Calculated properties

Al(C$_2$H$_5$)Cl$_2$* on Al-terminated Ni$_2$Al$_3$(10-11); detailed balance with unit sticking on r2SCAN+rVV10//rev-vdW-DF2 (remark: the same calculation in rev-vdW-DF2 missed its lab check on binding energies); base-10 logarithm of the desorption rate constant in s⁻¹ at 200 °C -8.5; base-10 logarithm of the desorption rate constant in s⁻¹ at 300 °C -4.0; base-10 logarithm of the desorption rate constant in s⁻¹ at 400 °C -0.9
HCHO adsorbed on Al/Cu-terminated η2-CuAl (001) (b < c < a axis convention); detailed balance with unit sticking on optB88-vdW//rev-vdW-DF2 (remark: the same calculation in rev-vdW-DF2 missed its lab check on binding energies); base-10 logarithm of the desorption rate constant in s⁻¹ at 200 °C -6.9; base-10 logarithm of the desorption rate constant in s⁻¹ at 300 °C -2.7; base-10 logarithm of the desorption rate constant in s⁻¹ at 400 °C 0.1